DFT results

DFT-r2SCAN gives a vacant Si site near the boundary between SiO2 and a Si(110) substrate (2.9 Å on the Si side of interface 1, site bonded to 4 Si atoms) (remark: one site in one model; one charge is only metastable; a nearby site is lower; a lower state of another sort isn't counted; the same calculation in HSE06 missed its lab check) a thermodynamic charge-state transition energy (+1/0) from the top of the silicon valence band of -0.16 eV and a thermodynamic charge-state transition energy (-1/-2) from the top of the silicon valence band of 0.80 eV. DFT-r2SCAN predicts that missing N atom near the interface of a Si3N4 film on Si(001) (2.4 Å from interface 1 in a-Si3N4, coordinated by 3 Si) (remark: one site in one model; includes a wider rearrangement of the stack; not converged with the cell's size; the same calculation in HSE06 missed its lab check) has a thermodynamic charge-state transition energy (+1/-1) from the top of the silicon valence band of 0.53 eV. TASK gives an O vacancy near the interface of a HfO2 and SiO2 bilayer on Si(110), HfO2 outermost (first SiO2/a-HfO2 interface (no. 2), 3.5 Å inside the HfO2, site coordination 3 Hf) (remark: one site in one model; one charge is only metastable; the glass itself may hold the carrier; the defect moves or rebonds away from this site; a lower structure may be missing; the same calculation in HSE06 missed its lab check) a thermodynamic charge-state transition energy (+2/+1) from the top of the silicon valence band of 1.30 eV. HISS gives an O vacancy near the interface of HfO2 on Si(001) (5.3 Å into the amorphous HfO2 from interface 1, the upper (001) face of Si against HfO2, at a site bonded to 3 Hf) (remark: one site in one model; one charge is only metastable; the glass itself may hold the carrier; the same calculation in HSE06 missed its lab check) a thermodynamic charge-state transition energy (+1/0) from the top of the silicon valence band of 1.92 eV. DFT-r2SCAN predicts that a Si vacancy near the interface of Si4O5N2 on Si(001) (5.0 Å into the Si from interface 2, at a site bonded to 4 Si) (remark: one site in one model; one charge is only metastable; the defect moves or rebonds away from this site; the carrier is trapped on other atoms nearby; the same calculation in HSE06 missed its lab check) has a thermodynamic charge-state transition energy (-1/-2) from the top of the silicon valence band of 1.23 eV. DFT-r2SCAN gives interstitial H near the interface of Al2O3 on Si(001) (0.2 Å into the Si from interface 2, the lower (001) face of Si against Al2O3, bonded to 1 O at charge +1, bonded to 1 Si at charge -1) (remark: one site in one model; one charge is only metastable; the same calculation in HSE06 missed its lab check) a thermodynamic charge-state transition energy (0/-1) from the top of the silicon valence band of -0.23 eV. TASK predicts that Si dangling bond with two Si and one O back bonds near the interface of Si(001) with a Hf0.5Zr0.5O2/SiO2 stack (0.5 Å deep in Si, interface 4, bottom Si(001)/SiO2 interface) (remark: one site in one model; one charge is only metastable; the same calculation in HSE06 failed its lab check) has a thermodynamic charge-state transition energy (+1/0) from the top of the silicon valence band of -0.18 eV. DFT-HSE06 predicts that Si dangling bond with two Si and one O back bonds near the interface of Si(001) with a ZrO2/SiO2 stack (top interface SiO2/Si(001), no. 1, 0.6 Å on the Si side) (remark: one site in one model; this method failed its lab check) has a thermodynamic charge-state transition energy (+1/0) from the top of the silicon valence band of 0.41 eV, a depth of the (+1/0) transition level below the Si conduction band edge of 0.71 eV, a Fermi level above the amorphous SiO2 VBM at which charge states +1 and 0 have equal formation energy of 4.38 eV, an E_C − E_t (+1/0, a-SiO2) of 3.09 eV, a Fermi level above the amorphous ZrO2 VBM at which charge states +1 and 0 have equal formation energy of 3.51 eV and an E_C − E_t (+1/0, a-ZrO2) of 1.56 eV.